DFT results

1. rhombohedral V2ZnC in #160: DFT-r2SCAN bulk elastic modulus 173 GPa
2. Bi2CoMnO6 in C2/c: r2SCAN+U effective electron mass at 26° to the c direction 0.61 m₀, CB effective mass m_e* at 26° from the a* direction 0.65 m₀, effective mass of electrons along the crystallographic b axis 0.68 m₀
3. orthorhombic C6H7BrN2O2 in #43: r2SCAN+rVV10 2p-projected electron count per C site in the occupied bands 2.7, VBM-referenced center of mass of the occupied C 2p partial DOS -4.75 eV, 1s-projected electron count per H site in the occupied bands 0.6, VBM-referenced center of mass of the occupied H 1s partial DOS -6.40 eV, 2p-projected electron count per O site in the occupied bands 4.4, VBM-referenced center of mass of the occupied O 2p partial DOS -3.63 eV
4. PdS2Cl6 in P-1: r2SCAN+rVV10 electron density-of-states effective mass 5.4 m₀, CB effective density of states at 300 K 3.1e+20 cm^-3, ΔE to next CB 0.59 eV, effective mass (holes) 3.3 m₀, density of states effective mass of holes 9.0 m₀, effective valence band density of states (300 K) 6.8e+20 cm^-3
5. Sr5Pa5O18 in P-1: DFT-r2SCAN ρλ product along the least favorable axis 437 ×10⁻¹⁶ Ω m², spin polarization P of the electric current -88 %
6. tetragonal MnRuIr2 in #139: DFT-r2SCAN reflectivity (450 nm) 68 %, reflectivity (550 nm) 68 %, reflectivity (633 nm) 67 %, reflectivity (650 nm) 67 %
7. gamma′-Co3Al: DFT-r2SCAN unscreened Drude plasma frequency ħω_p 4.56 eV, lowest plasmon energy 19.26 eV, localized surface plasmon resonance quality factor −ε_1/ε_2 at 633 nm 0.43, solar absorptance of an opaque sample 38 %, T_vis of a 10 nm film 30 %, mean imaginary dielectric constant ε₂ due to interband transitions at wavelengths of 800 to 2500 nm 45
8. cubic SrReF6 in #225: DFT-HSE06 computed smallest valence-to-conduction band separation at the same k-point 4.19 eV